When polar orthorhombic (Pca21) HfO2 with Lu on 6.25% of the cation sites and compensating vacancies on 1.56% of the O sites (stress-free, one quasi-random Hf30Lu2O63 cell, single domain, axis 1 the long one and 3 along the polarization as counted from fluorite) is calculated with HSE06 hybrid DFT (remark: not checked against measurements), the elastic constant C11 is 365 GPa, the elastic constant C22 is 406 GPa, the elastic constant C33 is 405 GPa, the elastic constant C23 is 131 GPa, the elastic constant C13 is 107 GPa and the elastic constant C12 is 142 GPa.

We ran r2SCAN+rVV10 on a freestanding (101)-oriented HfO2 thin film 8 cation layers thick, cut from the ferroelectric orthorhombic Pca2_1 phase (c as the polar axis, O exchanged for F on the negative surface and F⁻ adsorbed on the positive surface, 1 of each per 1×2 cell of area 73 Å²) (remark: not checked against measurements) and found that its total energy of the corresponding bulk phase relative to the bulk m-phase (P21/c) is 44.8 meV per cation, its vacuum level step across the film (positive-polarization side minus negative-polarization side) is -1.48 eV and its IP − IP_bare (each from the bulk valence band edge and averaged over both faces) is 0.39 eV.

We ran rev-vdW-DF2 on CH3CCC(CH3)O adsorbed on Al/Ni-terminated NiAl(110) (remark: this method missed its lab check on binding energies) and found that its harmonic Gibbs free energy of adsorption at 10 Pa and 200 °C is -1.13 eV, its harmonic Gibbs free energy of adsorption at 10 Pa and 300 °C is -0.82 eV and its harmonic Gibbs free energy of adsorption at 10 Pa and 400 °C is -0.50 eV.

When Cl-for-O substitution in the TaN(001)/a-SiO2/TaN(001) stack (excess O: 4.0 nm⁻²) (2.5 Å from the outermost electrode layer at interface 1, site with 1 Si + 1 Ta nearest neighbours, areal density 8.0×10¹³ cm⁻²) is calculated with r2SCAN meta-GGA (remark: one site in one model; not checked against measurements), the E_f(EF,electrode) relative to molecular Cl2 and molecular O2 is 2.76 eV.

We ran r2SCAN ΔSCF on an O atom (neighbours Zn at 1.99 Å (which has 4 O), Zn at 2.03 Å (4 O), Zn at 2.06 Å (3 O), Zn at 2.15 Å (4 O), Zn at 2.41 Å (4 O); 3.36 Å from the defect) at an O vacancy holding one H (charge +1; as H on metal; the missing O was bonded to 4 Zn; nearest metals Zn at 2.0 Å, Zn at 2.1 Å, Zn at 2.2 Å, Zn at 2.6 Å and Zn at 3.6 Å) in amorphous In-Zn-O with In:Zn = 1:5 (remark: not checked against measurements; a learned potential made the glass; includes a lasting rearrangement of the glass; without the cell's charged background, about 0.2 eV higher per unit of positive charge) and found that its EB(O 1s) − ⟨EB(O 1s, defect-free film)⟩ is 0.16 eV.

When the fourth transition state in the aqueous cleavage of the Si-N bond of Si(NH2)3-NH2 (a cluster model of silicon nitride) by HF with H3O⁺ (3 further explicit waters, etchant at 1 mol/L, its parts already together, associative path; at this point: Si-F forms) is calculated with B3LYP-D4/C-PCM, the Si–N(leaving group) distance is 1.714 Å, the magnitude of the unstable-mode frequency is 143 cm^-1, the incipient Si–F bond length is 2.462 Å and the angle between the forming bond and the leaving-group bond is 175 degrees.

When bis(cyclopentadienyl)dimethylhafnium adsorbed on clean (100) surface of TiN (A = 1.16 nm², P = 10 Pa) is calculated with transition-state theory on optB88-vdW//r2SCAN+rVV10 (remark: not checked against measurements), the log10 θeq of the intact molecule at 250 °C, neglecting reactions is -5.5.

We ran r2SCAN + T-matrix and Boltzmann transport on interstitial N in C (Fd-3m) (charge -1, no free-carrier scattering, 1e20 defects/cm³) (remark: this method missed its lab check on dopants that give free carriers) and found that its reduction in lattice thermal conductivity at 300 K is 62 % and its increase in inverse thermal conductivity at 300 K is 0.70 m K/kW.

We ran HSE06-D3(BJ)//r2SCAN+rVV10 on the reaction O-H* + HfBr4 → O-HfBr3* + HBr (first ligand exchange) on silanol-terminated SiO2(101) in the α-cristobalite structure, αOH = 4.9 OH/nm² (single silanols only) (lateral cell area of 1.63 nm²) (remark: not checked against measurements) and found that its reactant adsorption energy (negative if bound) is -1.22 eV, its overall reaction energy, from separated reactants to separated products is -0.68 eV, its energy of the separated products relative to the separated reactants, at the best site found is -0.74 eV, its energy of reaction from isolated reactants to adsorbed products, before any product desorbs is -0.97 eV and its desorption energy of the gaseous product is 0.29 eV.

We ran PBEsol on HSE06 geometries on a H interstitial defect neighboring substitutional Au (H_i–Au_Si) in silicon (charge +1, spin 1/2, about C1 symmetry, nucleus: Si with 4 Si at 2.36 to 2.37 Å, 3.8 Å from the atom with the most spin) and found that its Voronoi atomic spin population ρ is 0.024 electrons.

We ran PBEsol + non-self-consistent spin-orbit coupling on rescaled r2SCAN geometries on a free-standing 0.84 nm thick (100) film of PtSi (Pnma) (12 atomic layers, both faces Si-terminated and cut 0.96 Å above the next Pt layer, 300 K, current along [001]) (remark: not checked against measurements) and found that its Sharvin conductance per unit width is 3.59 G₀/nm, its ballistic conductance per unit cross-sectional area is 0.332 ×10¹⁵ S/m², its per-area ballistic conductance ratio (G/A)/(G/A)_bulk is 0.852 and its bulk-normalized conductivity (CRTA, same τ as bulk) is 0.517.

We ran RPBE//rev-vdW-DF2 on the reaction C6H6* → CHCHCHCHCHCH* on Mo(110) and found that its activation energy from the adsorbed reactant is 1.11 eV and its ETS relative to the gas-phase reactant is 0.17 eV.

When an O atom (neighbours In at 2.04 Å (which has 5 O), In at 2.08 Å (5 O), In at 2.22 Å (5 O); 2.71 Å from the defect) at interstitial H (charge -1; as H on metal; nearest metals In at 1.8 Å, In at 1.8 Å, In at 3.2 Å, In at 3.3 Å and In at 3.5 Å) in amorphous In-Ga-Zn oxide (In:Ga:Zn = 10:1:1) is calculated with HSE06 ΔSCF on r2SCAN geometries (remark: not checked against measurements; a learned potential made the glass; usually not the lowest form at this charge; includes a lasting rearrangement of the glass; without the cell's charged background, about 0.2 eV higher per unit of positive charge), the EB(O 1s) − ⟨EB(O 1s, defect-free film)⟩ is -0.18 eV.

We ran DD-PBE0 on r2SCAN geometries on an extra Al atom in amorphous SiOₓ with x = 1.5 (charge 0, mean over cells) (remark: not checked against measurements; the glass is a bond-switching model) and found that its diffusion barrier for 10 Å of travel starting at the global-minimum site is 2.33 eV.

When the reaction Ru(dmbd)* + O* → Ru* + CH3C(CH2)C(CH2)(CH3)O* on Ru(10-11) (dmbd: 2,3-dimethylbutadiene) is calculated with RPBE//rev-vdW-DF2 (remark: the saddle is only one stage's, and another may be higher; DFT didn't follow the whole path), the activation energy relative to the separately adsorbed reactants is 2.81 eV.

We ran HSE06 on r2SCAN geometries on a Ga atom (bonded to 4 O; 3.30 Å from the defect) at an O vacancy holding one H (charge +1; as H on metal; the missing O was bonded to 2 In and 2 Zn; nearest metals Zn at 2.0 Å, Zn at 2.0 Å, In at 2.1 Å, Zn at 3.2 Å and Ga at 3.3 Å) in a-InGaZnO4 (cooling rate 270 K/ps) (remark: such values missed their lab check; a learned potential made the glass; includes a lasting rearrangement of the glass) and found that its ⁷¹Ga C_Q is -15.3 MHz.